First-principles data

crystal & space group & system & method & remark & result \\
\hline
LaAu4In2 & #139 & - & HSE12s & - & N(E) within ~0.2 eV of EF 0.287 states/eV per atom \\
HgSnSTe & #11 & - & rMS-RPBEl & - & N(E) within ~0.2 eV of EF 0.283 states/eV per atom \\
In2AlSe4 & #82 & +0.75% biaxial strain in the (001) plane & MGGAC & - & N(E) within ~0.2 eV of EF 0.348 states/eV per atom \\
V4GaPb & #123 & on the lattice of V4GaGe & DFT-r2SCAN & - & N(E) within ~0.2 eV of EF 0.615 states/eV per atom \\
In & I4/mmm & - & WC & - & N(E) within ~0.2 eV of EF 0.437 states/eV per atom; average Fermi velocity 15.24 10⁵ m/s \\
Co7Ge & #225 & - & DFT-r2SCAN & - & N(E) within ~0.2 eV of EF 0.667 states/eV per atom; spin polarization near EF -47.60 %; maximum site-projected spin moment 1.836 μB \\
MnNbZn4 & #216 & - & DFT-HSE06 & - & N(E) within ~0.2 eV of EF 0.256 states/eV per atom; spin polarization near EF 43.36 %; maximum site-projected spin moment 3.986 μB \\
C3Si7 & #8 & +1.6% biaxial strain in the (001) plane & DFT-PBEsol & - & N(E) within ~0.2 eV of EF 0.126 states/eV per atom; energy relative to the unstrained structure 5.352 meV/atom; avg. in-plane stress (+ = tension) 4.018 GPa \\
LaGa2 & P6/mmm & - & DFT-HSE06 & - & N(E) within ~0.2 eV of EF 0.397 states/eV per atom; average Fermi velocity 6.262 10⁵ m/s \\
ε-Ti2N & #136 & - & DFT-PBEsol & - & N(E) within ~0.2 eV of EF 0.476 states/eV per atom \\
NaBaCdAs & #129 & on the lattice of NaBaCdSb & DFT-r2SCAN & doubtful & N(E) within ~0.2 eV of EF 0.562 states/eV per atom \\
RhCo2 & #227 & - & DFT-HSE06 & - & N(E) within ~0.2 eV of EF 0.303 states/eV per atom; spin polarization near EF -34.00 %; maximum site-projected spin moment 2.101 μB \\
CuIn6Sb2 & #189 & - & DFT-r2SCAN & doubtful & N(E) within ~0.2 eV of EF 0.457 states/eV per atom \\
MoNi3 & #59 & +2.4% biaxial strain in the (001) plane, other dimensions held & MS0 & - & N(E) within ~0.2 eV of EF 0.768 states/eV per atom \\
Pd2Au3AgIn3 & P-62m & - & MVS & doubtful & N(E) within ~0.2 eV of EF 0.299 states/eV per atom \\
Sr3Ir & #182 & - & DFT-r2SCAN & - & N(E) within ~0.2 eV of EF 0.523 states/eV per atom \\